Relaxed structures from a DFT study of Ag on Cd's site next to interstitial H in CdTe (F-43m)

They can include metastable forms, forms that only their symmetry keeps from distorting, and reference structures, such as a clean host or a free molecule. Many lattices were held, and may come from another functional. Learned potentials proposed many of the starting structures, and made any amorphous part.

A supercell with the defect (1 Ag, 107 Cd, 1 H and 108 Te atoms), relaxed in r2SCAN:
217
Lattice="0 0 19.6721 0 19.6724 0 -19.6724 0 0" pbc="T T T"
Cd -6.561 0.003 -0.002
Cd -16.436 3.271 0.008
Cd -9.852 3.27 0.009
Cd -13.124 6.543 0.009
Cd -16.391 9.833 -0.002
Cd -13.124 19.631 0.008
Te -18.06 1.64 1.639
Te -11.496 1.638 1.641
Te -4.918 1.642 1.637
Te -14.754 4.897 1.641
Te -8.2 4.916 1.636
Te -1.651 4.933 1.635
Te -18.03 8.193 1.637
Te -11.477 8.194 1.636
Te -4.923 8.2 1.634
Te -14.752 11.476 1.637
Te -8.193 11.47 1.634
Te -1.638 11.474 1.637
Te -18.012 14.745 1.612
Te -11.46 14.741 1.634
Te -4.919 14.755 1.637
Te -14.753 18.005 1.638
Te -8.2 18.035 1.637
Te -1.65 18.055 1.611
Ag -16.056 0.337 2.944
Cd -19.653 3.302 3.249
Cd -0.094 16.303 3.167
Cd -13.091 16.413 3.249
Cd -9.845 0.011 3.268
Cd -3.289 -0.001 3.281
Cd -13.123 3.271 3.321
Cd -6.561 3.28 3.276
Cd -16.382 6.548 3.267
Cd -9.83 6.563 3.274
Cd -3.286 6.567 3.276
Cd -13.114 9.833 3.276
Cd -6.561 9.832 3.275
Cd 0 9.828 3.271
Cd -16.397 13.106 3.28
Cd -9.826 13.107 3.276
Cd -3.3 13.094 3.27
Cd -6.565 16.394 3.271
H -17.249 18.823 4.131
Te -14.752 1.641 4.947
Te -8.199 1.642 4.916
Te -1.65 1.668 4.897
Te -18.032 4.928 4.918
Te -11.462 4.93 4.921
Te -4.924 4.925 4.915
Te -14.751 8.193 4.916
Te -8.195 8.199 4.919
Te -1.64 8.199 4.918
Te -18.031 11.467 4.916
Te -11.469 11.469 4.915
Te -4.926 11.467 4.922
Te -14.726 14.744 4.896
Te -1.661 14.732 4.925
Te -8.194 14.752 4.917
Te -11.465 18.033 4.918
Te -4.926 18.035 4.916
Te -18.23 17.837 5.115
Cd -13.09 0.03 6.539
Cd -16.364 3.302 6.539
Cd -6.565 0.007 6.557
Cd -9.834 3.285 6.559
Cd -3.289 3.293 6.558
Cd -13.108 6.559 6.559
Cd -6.559 6.562 6.559
Cd 0.002 6.562 6.555
Cd -16.386 9.828 6.557
Cd -9.833 9.835 6.559
Cd -3.279 9.833 6.558
Cd -19.669 13.097 6.554
Cd -13.102 13.106 6.557
Cd -6.561 13.115 6.558
Cd -16.281 16.303 6.649
Cd -9.832 16.395 6.555
Cd -3.298 16.397 6.554
Cd -0.096 0.112 6.65
Te -11.459 1.644 8.21
Te -4.919 1.642 8.196
Te -18.013 1.667 8.207
Te -14.749 4.933 8.21
Te -8.193 4.922 8.2
Te -1.639 4.921 8.196
Te -18.032 8.199 8.198
Te -11.471 8.2 8.2
Te -4.917 8.198 8.198
Te -14.751 11.474 8.195
Te -8.196 11.476 8.198
Te -1.641 11.474 8.199
Te -18.04 14.733 8.218
Te -11.472 14.754 8.196
Te -4.919 14.752 8.199
Te -8.194 18.033 8.198
Te -1.663 18.025 8.22
Te -14.726 18.054 8.207
Cd -9.826 0.001 9.844
Cd -13.111 3.282 9.835
Cd -6.558 3.282 9.838
Cd -0.001 3.292 9.845
Cd -16.392 6.567 9.843
Cd -9.835 6.558 9.838
Cd -3.279 6.558 9.837
Cd -13.112 9.836 9.837
Cd -6.558 9.836 9.837
Cd 0 9.833 9.836
Cd -9.836 13.114 9.836
Cd -3.28 13.113 9.837
Cd -13.101 16.393 9.845
Cd -6.56 16.393 9.836
Cd -16.397 19.67 9.845
Cd -3.301 0.008 9.858
Cd -16.386 13.094 9.856
Cd -19.67 16.396 9.855
Te -14.752 1.641 11.475
Te -8.193 1.644 11.481
Te -1.639 1.642 11.477
Te -18.03 4.924 11.482
Te -11.473 4.92 11.478
Te -4.918 4.92 11.476
Te -14.749 8.2 11.48
Te -8.196 8.198 11.476
Te -1.641 8.198 11.475
Te -18.037 11.467 11.484
Te -11.473 11.475 11.475
Te -4.918 11.475 11.476
Te -14.751 14.755 11.476
Te -8.195 14.752 11.475
Te -1.641 14.751 11.478
Te -18.031 18.034 11.484
Te -11.468 18.035 11.482
Te -4.927 18.028 11.485
Cd -13.114 0.002 13.117
Cd -6.562 0.003 13.119
Cd -0.001 0.007 13.122
Cd -16.391 3.28 13.118
Cd -9.839 3.281 13.119
Cd -3.281 3.282 13.115
Cd -13.113 6.555 13.118
Cd -6.559 6.558 13.116
Cd -0.002 6.561 13.116
Cd -16.39 9.832 13.118
Cd -9.836 9.835 13.116
Cd -3.28 9.836 13.115
Cd -13.112 13.113 13.114
Cd -6.558 13.114 13.115
Cd -0.001 13.114 13.117
Cd -16.386 16.393 13.122
Cd -9.833 16.391 13.116
Cd -3.279 16.392 13.118
Te -18.03 1.642 14.757
Te -11.478 1.642 14.757
Te -4.923 1.644 14.751
Te -14.75 4.915 14.757
Te -8.197 4.92 14.755
Te -1.642 4.922 14.751
Te -18.033 8.198 14.752
Te -11.473 8.196 14.755
Te -4.919 8.197 14.753
Te -14.749 11.47 14.751
Te -8.196 11.474 14.753
Te -1.64 11.475 14.754
Te -18.032 14.752 14.752
Te -11.472 14.75 14.751
Te -4.917 14.752 14.754
Te -14.751 18.035 14.757
Te -8.196 18.031 14.753
Te -1.641 18.033 14.752
Cd -16.382 0.011 16.402
Cd -9.831 0.005 16.388
Cd -3.287 0.001 16.384
Cd -13.124 3.27 16.408
Cd -6.562 3.28 16.396
Cd -0.002 3.285 16.391
Cd -16.388 6.563 16.387
Cd -9.84 6.554 16.397
Cd -3.281 6.558 16.392
Cd -13.113 9.832 16.396
Cd -6.558 9.835 16.393
Cd -0.002 9.834 16.39
Cd -16.392 13.107 16.384
Cd -9.836 13.112 16.392
Cd -3.279 13.114 16.393
Cd -13.109 16.392 16.391
Cd -6.559 16.391 16.39
Cd 0.002 16.395 16.389
Te -8.2 1.643 18.035
Te -1.652 1.644 18.017
Te -18.035 4.93 18.02
Te -11.477 4.916 18.035
Te -4.92 4.92 18.031
Te -14.75 8.193 18.035
Te -8.197 8.196 18.031
Te -1.642 8.199 18.029
Te -18.03 11.469 18.027
Te -11.473 11.473 18.031
Te -4.918 11.475 18.031
Te -14.749 14.741 18.017
Te -8.194 14.751 18.029
Te -1.638 14.755 18.03
Te -18.032 18.033 18.023
Te -11.463 18.03 18.021
Te -4.924 18.036 18.026
Te -14.755 1.638 18.054
Cd -19.653 0.03 19.648
Cd -16.364 16.412 19.648
Cd -3.278 3.283 19.668
Cd -6.562 6.555 19.67
Cd -0.002 6.559 19.665
Cd -9.839 9.832 19.67
Cd -3.28 9.836 19.668
Cd -13.111 13.116 19.668
Cd -6.558 13.114 19.668
Cd 0 13.106 19.659
Cd -9.834 16.392 19.665
Cd -3.288 16.394 19.658
